First-principles data

According to HSE06 on r2SCAN geometries, (101) cleavage of ZrO₂ (space group P4₂/nmc) (tetragonal structure, reconstructed O-terminated surfaces on both sides in a 3.60 × 12.70 Å cell, cut between planes spaced 1.17 Å) (remark: not checked against measurements) has a relaxed cleavage energy (sum over both faces, most stable structure found in r2SCAN) of 2.30 J m⁻².
At the ωB97M-V//ωB97X-D3(BJ) level, the gas-phase dissociation BCl2(iPr-amd)⁺ → BCl2 + iPr-amd⁺ (rearranged) (iPr-amd: N,N'-diisopropylacetamidinato) (remark: not checked against measurements) shows a 0 K dissociation energy of 2.95 eV.
At the HSE06 level, Si on C's site near the interface of SiO2 on 4H-SiC(1-100) (0.2 Å into the amorphous SiO2 from interface 2, at a site bonded to 1 O + 3 Si) (remark: one site in one model; its depth differs with its charge; this method missed its lab check) shows a Franck–Condon level for +1 → 0 above the valence band top of 4H-SiC of 1.14 eV, an E_relax after vertical transition (+1 → 0) of 0.56 eV, a Franck–Condon level for 0 → +1 above the valence band top of 4H-SiC of 0.09 eV, an E_relax after vertical transition (0 → +1) of 0.50 eV and a ΔQ between the relaxed geometries of charge states +1 and 0 of 1.2 amu^½ Å.
At the PBEsol on r2SCAN geometries level, vacancy-mediated migration of tin in ZrSi₂ (space group Cmcm) (Si-site substitution with a V_Si partner, c < a < b setting, rich conditions bounded by elemental references or zero vacancy formation energy, other phases neglected) (remark: the same calculation in r2SCAN missed its lab check; diffusion in real samples may be far faster) shows a Q with thermal equilibrium vacancies (Zr-rich limit) of 0.94 eV and a Q with thermal equilibrium vacancies (Si-rich limit) of 2.08 eV.
At the rev-vdW-DF2 on r2SCAN+rVV10 geometries level, the reaction Si-Si + NH3 → Si-NH2 + H-Si of one molecule with one Si-Si bond in silicon-rich hydrogenated amorphous silicon nitride (SiN:H) with 13% H (modelled as Si52N56H16) (at one 2.36 Å bond picked as typical, with the attacked Si bonded to 1 H, 2 N and 1 Si, and the leaving Si to 3 N and 1 Si at angles of 104°, 107° and 116° to the bond) (remark: the same calculation in r2SCAN+rVV10 missed its lab check on reaction energies; the glass is a bond-switching model) shows a product-state energy with the free molecule plus empty glass as the zero of energy (negative = more stable) of 0.68 eV.
According to r2SCAN+rVV10 with HSE06 band edges, iron at the bismuth position in BiSbTe₃ (space group P2/m) (ordered phase of the alloy) (remark: an unsure finite-size correction; this method missed its lab check on levels) has a zero-phonon line for electron capture in charge state 0 of 0.43 eV, a lattice reorganization energy λ (e⁻ capture, initial q = 0) of 0.11 eV and an emission linewidth at 300 K for electron capture by the 0 charge state of 0.18 eV.
According to harmonic transition-state theory on optB88-vdW//rev-vdW-DF2, SiH₂I₂(ads) → SiHI₂(ads) + H(ads) on CoSi₂(111) (Si termination, Co precoverage 5.4 nm⁻²) (supercell area of 1.12 nm²) (remark: the same calculation in rev-vdW-DF2 missed its lab check on clean surfaces' barriers; an adsorbed state may be short-lived; it may split as it lands; no saddle was found on the path) has a log10 of the forward rate constant in s⁻¹ at 200 °C of 13.0, a log10 of the forward rate constant in s⁻¹ at 300 °C of 13.1 and a log10 of the forward rate constant in s⁻¹ at 400 °C of 13.1.
At the PBEsol on HSE06 geometries level, zinc in an interstitial position in zinc-blende Si₀.₅Ge₀.₅ (an ordered alloy, charge +1, spin 1/2, about Td symmetry, nucleus: Si with 4 Ge at 2.41 to 2.47 Å and 1 Zn at 2.50 Å, 2.5 Å from the atom with the most spin, mean of 4 alike) (remark: another electronic state than HSE06's; not a gapped ground state in this method; the isotropic part lacks core polarization) shows an isotropic ²⁹Si hyperfine parameter A_iso of 0.05 MHz and a silicon-29 dipolar hyperfine coupling constant (A∥ − A_iso)/2 of -0.07 MHz.
According to r2SCAN+rVV10, the etch step (*N)2(*NH)Si(CH3) + HF(g) + H2O(g) → (*N)2SiF(CH3)···*NH2 + H2O(g) (HF adding across the Si-N back bond (to *NH), with H2O as the proton's relay) on (0001) surface of β-Si₃N₄ terminated by NH₂ (6.0 nm⁻²) and NH (6.0 nm⁻²) (cell area 1.50 nm²) has a slab valence band maximum (VBM) including surface states, relative to vacuum, before reaction of -4.31 eV, an E_LUMO − E_vac of the slab before reaction of -0.57 eV, a top of the slab's occupied states relative to vacuum at the end of the step, with any evolved gas removed of -4.47 eV and an E_LUMO − E_vac of the slab (after the step, any gaseous product desorbed) of -0.73 eV.
At the PBEsol level, Re_Pt at the 60° 1/2⟨110⟩ dislocation in Pt (space group Fm3̄m) (Burgers vector b = 1/2⟨110⟩, ξ = ⟨110⟩, glide on (111), linear defect density of 1 per 8.3 Å) (remark: the same calculation in r2SCAN missed its lab check in other metals; only the best place tried, as it's hardly bound or is repelled) shows an E_b to the dislocation, positive if attractive of -0.02 eV.
At the harmonic transition-state theory on r2SCAN+rVV10//rev-vdW-DF2 level, the formation of Al(C₂H₅)₂* and C₂H₅* from Al(C₂H₅)₃* on the Al/Rh-terminated (110) facet of RhAl already carrying 15.8 Rh adatoms per nm² (supercell area of 1.01 nm²) (remark: the same calculation in rev-vdW-DF2 missed its lab check on clean surfaces' barriers; an adsorbed state may be short-lived; it may split as it lands; may be too fast, as any rise to the separated fragments isn't counted) shows a log10 of the forward rate constant in s⁻¹ at 200 °C of 11.4, a log10 of the forward rate constant in s⁻¹ at 300 °C of 11.7 and a log10 of the forward rate constant in s⁻¹ at 400 °C of 11.8.
According to r2SCAN, an O atom (bonded to 3 Ga; 3.99 Å from the defect) at an O vacancy (charge +2; the missing O was bonded to 3 Ga; nearest metals Ga at 2.4 Å, Ga at 2.5 Å, Ga at 2.7 Å, Ga at 3.1 Å and Ga at 3.7 Å) in amorphous Ga2O3 (remark: such values missed their lab check; a learned potential made the glass; includes a lasting rearrangement of the glass) has a NQCC C_Q for ¹⁷O of 5.05 MHz and a η_Q of 0.43.
At the r2SCAN level, an O vacancy near the interface of HfO₂/SiO₂ on Si(110) (in amorphous SiO₂, 0.2 Å from interface 1 with the upper Si(110) face, site coordinated by 2 Si) (remark: one site in one model; one charge is only metastable; not converged with the cell's size; the same calculation in HSE06 missed its lab check) shows a (+2/+1) charge transition level above the Si VBM of -0.01 eV, a (+2/0) charge transition level above the Si VBM of -1.35 eV, a (0/-2) charge transition level above the Si VBM of 1.90 eV and a (-1/-2) charge transition level above the Si VBM of 1.10 eV.
At the rev-vdW-DF2 on r2SCAN+rVV10 geometries level, the reaction Si-C + H2 → Si-H + H-C of one molecule with one Si-C bond in hydrogenated amorphous silicon carbon nitride (SiCN:H) with 21 at.% H (model composition Si₄₆N₃₂C₂₆H₂₈) (minimum from a search over such bonds) (remark: barely checked against measurements; the glass is a bond-switching model; this glass's gap and easiest reactions may be those of defects; probably about 0.2 eV too low, to judge by coupled cluster on molecules) shows an energy of the activated complex relative to the free gas and the bare glass of 1.49 eV.
According to r2SCAN+rVV10, a shorted capacitor of polar (Pca21) HfO2 (001) between Mo(110) electrodes (8 cation planes thick, bcc Mo strained to fit the film, abrupt single-domain model, polarization counted from cubic fluorite, with 1/2 N added for each outermost cation at its top interface, polarized away from the top interface) (remark: the same calculation in HSE06 missed its lab check) has a Φ_n (P pointing away from the interface) of 1.93 eV, an electron SBH at the interface on the head side of the polarization vector of 2.36 eV, a hole SBH at the interface on the tail side of the polarization vector of 3.05 eV and a p-type SBH (polarization into the interface) of 2.62 eV.
According to PBEsol on HSE06 geometries, a complex of substitutional sulfur and substitutional boron in Ge (at the measured lattice, charge 0, spin 1/2, about Cs symmetry, nucleus: Ge with 4 Ge at 2.44 to 2.45 Å, 3.95 Å from the atom with the most spin) (remark: the isotropic part lacks core polarization) has an isotropic hyperfine coupling A_iso of the ⁷³Ge nucleus of -15.6 MHz and a ⁷³Ge axial hyperfine parameter b (defined by A∥ = a + 2b) of -1.21 MHz.
According to r2SCAN, Li migration by the interstitial mechanism in W (space group Pm-3n) (remark: not checked against measurements) has a dissolution energy of Li at the rate-limiting saddle point (reference: bulk lithium) of 5.68 eV.
According to rev-vdW-DF2//r2SCAN+rVV10, the etch step (*Si)3Si• + PF5(g) → (*Si)3SiF + PF4(g) (the dangling bond taking F from PF5) on Si(111) with one F bonded to every outermost Si atom (1.15 nm² supercell) (remark: r2SCAN+rVV10 missed its lab check on barriers; semilocal DFT tends to lower or remove radicals' barriers) has an activation energy from the adsorbed state of 0.74 eV, an activation energy of the reverse reaction, measured from the adsorbed products of 0.99 eV and a maximum energy climb along the path through desorption, from any state to a later one of 0.74 eV.
At the PBEsol ΔSCF on HSE06 geometries level, an O atom (bonded to 2 Al at 1.70 to 1.72 Å with an angle of 119°; 2.4 Å from the defect's centre; 5.2 Å into the amorphous Al2O3 from the interface at the Ga face (0001) of Al0.25Ga0.75N) at interstitial H (charge -1; 3.4 Å into the amorphous Al2O3 from the interface at the Ga face (0001) of Al0.25Ga0.75N) in a stack of Al₂O₃ layer on the (0001) surface of Al₀.₂₅Ga₀.₇₅N (remark: atoms' shifts narrowly missed their lab check; one small model of the interface; the glass has partly ordered) shows an oxygen 1s binding energy minus its average over the interior of the amorphous Al₂O₃ lacking the defect of -1.62 eV, an initial-state term of the O 1s XPS chemical shift, measured from the mean peak position within the amorphous Al₂O₃ layer of the model without the defect of -1.57 eV and a core-hole screening part of the oxygen 1s XPS peak shift from the mean position inside the defect-free amorphous Al₂O₃ layer of -0.05 eV.
According to optB88-vdW//rev-vdW-DF2, HCOOH* → CHOH* + O* on Ru(101̄5) precovered with 8.9 O/nm² (supercell area of 1.35 nm²) (remark: the same calculation in rev-vdW-DF2 missed its lab check on clean surfaces' barriers; the barrier may be too high, as the path starts above the reactants' lowest state; the layer rearranges into a higher form than its reference, and a lower one may exist; the search may have missed a lower arrangement of the layer) has an activation energy from the adsorbed reactant of 1.51 eV, an energy of the activated complex relative to the reactant in the gas phase of 0.47 eV and a coverage-induced shift of the transition-state energy from its clean-surface value, both relative to the gas phase of 1.02 eV.
According to ωB97X-D3(BJ), the transition state for gas-phase ligand exchange between TaH₂I₃ and AlH₃ to give TaH₃I₂ and AlH₂I (reaction path with spin multiplicity 1) has a r_Al–I (forming bond) of 3.02 angstrom and a MBO(Al···I) for the bond being formed of 0.26.
At the rev-vdW-DF2 level, MoOF₄ on Al-precovered Mo(110) (14.3 Al/nm²) (supercell area of 1.12 nm²) (remark: this method missed its lab check on clean surfaces; an adsorbed state may be short-lived; it may split as it lands) shows an adsorption energy ΔE_ads (exothermic negative) of -3.28 eV and a change in adsorbate binding energy from the clean surface (positive = weakened, negative = strengthened) of 0.32 eV.
According to PBEsol on r2SCAN geometries, vacancy-mediated migration of scandium in RuAl (space group Pm3̄m) (starting from an Sc_Ru–V_Ru pair, whose minimum-energy arrangement puts Sc on the Al sublattice) (remark: the same calculation in r2SCAN missed its lab check; an upper bound) has an extrinsic diffusion activation energy (fixed vacancy concentration) of 2.13 eV.
According to BEEF-vdW on rescaled rev-vdW-DF2 geometries, an isolated Ir impurity on an outermost-layer site of the (0001) surface of ferromagnetic Co (remark: the same calculation in rev-vdW-DF2 missed its lab check on pure metals) has a substitution energy of Ir for Co relative to solid Ir and ferromagnetic bulk Co of -0.07 eV and a segregation energy relative to the equivalent site 4.0 Å below the surface (negative if this site is favored) of -0.20 eV.